First-principles data

Task: estimate the r2SCAN result for Zn2Au3Ti (space group P4/mmm).
Answer: ΔH_f -0.3 eV per atom

Q: What does r2SCAN give for AgLaO3 (space group R-3c)?
A: The calculated energy band gap is 0.0 eV.

Q: What does r²SCAN+rVV10 give for HgLiKSe2 (space group C2/m)?
A: The splitting of the top two valence bands is 0.00 eV.

Task: estimate the r²SCAN shifted to the HSE06 gap result for TlNO3-II (space group P31).
Answer: refractive index perpendicular to the c axis at 589 nm 1.93 and n (E ∥ c, λ = 589 nm) 1.95
Measurements on TlNO3 (orthorhombic, Pnma) find a refractive index of 1.817 (at 589 nm).

Q: What does r2SCAN give for Li4Ga3Si3O12Cl (space group P-43n)?
A: The V_zz at the Li nucleus is 0.024 ×10²¹ V/m², the EFG asymmetry parameter η at the Li site is 0.00, the absolute value of eQV_zz/h at the lithium nucleus is 0.024 MHz, the highest zero-field quadrupole resonance frequency of the Li nuclei is 0.012 MHz, the V_zz at the Ga nucleus is -1.09 ×10²¹ V/m² and the EFG asymmetry parameter η at the Ga site is 0.00.

Task: estimate the r2SCAN result for RhNiFeV (space group Pmmm).
Answer: μ_0M 0.42 T and electron spin polarisation at ε_F -81 %

Q: What does r2SCAN give for AuCu2Ni (space group Pmmm)?
A: The calculated energy band gap is 0.0 eV.

Task: estimate the r2SCAN result for Zn10LaBa (space group Pmmm).
Answer: barium 5d density of states at the Fermi energy per eV per barium atom 0.74, lanthanum 5d density of states at the Fermi energy per eV per lanthanum atom 0.87, lanthanum 4f density of states at the Fermi energy per eV per lanthanum atom 0.11 and zinc 3d density of states at the Fermi energy per eV per zinc atom 0.006

Task: estimate the r²SCAN+U+rVV10 result for IrFe2Cl8 (space group Cm).
Answer: CBM effective mass 42.00 mₑ

Q: What does r2SCAN give for SnIn3Ag4Ba2 (space group P-4m2)?
A: The spectral extent of optical hyperbolicity is 0.00 eV and the average imaginary part of the interband relative permittivity (800–2500 nm) is 37.

Task: estimate the r²SCAN+rVV10 result for In2Mg3S6 (space group R3).
Answer: mean Bader charge on magnesium atoms 1.67 e, mean Bader charge on indium atoms 1.36 e and mean Bader charge on sulfur atoms -1.29 e

Q: What does r²SCAN+U give for Nb2MnSr3O9 (space group P-3m1)?
A: The effective mass of electrons in the (001) plane is 0.96 mₑ and the electron effective mass along c is 1.8 mₑ.

Task: estimate the r2SCAN result for RhTi2Si2 (space group C2/m).
Answer: titanium 3d density of states at the Fermi energy per eV per titanium atom 1.18, rhodium 4d density of states at the Fermi energy per eV per rhodium atom 0.46 and silicon 3p density of states at the Fermi energy per eV per silicon atom 0.15

Q: What does r2SCAN give for LiSrAlF6 (lithium strontium hexafluoroaluminate) (space group P-31c)?
A: The distance to the convex hull is 0.0 meV atom⁻¹, the atomization energy per atom is 5.23 eV per atom and the D_calc is 3.43 g/cm3.
Measurements on it find a density of 3.45 g/cm³ (trigonal, 300 K).

Q: What does r²SCAN+rVV10 give for PaTlCs2S4 (space group P2/m)?
A: The Pugh ratio (K/G) is 1.86, the longitudinal sound velocity is 3.27 km/s, the v_t is 1.83 km/s, the average elastic wave velocity v_m is 2.04 km/s, the Debye temperature is 191 K and the amorphous limit of the lattice thermal conductivity is 0.38 W/m-K.

Q: What does r2SCAN give for AlGa2Au4Y (space group R-3m)?
A: The distance between the nearest gold and gallium atoms is 2.57 Å, the distance between the nearest gold and aluminum atoms is 2.65 Å and the distance between the nearest yttrium and gold atoms is 3.08 Å.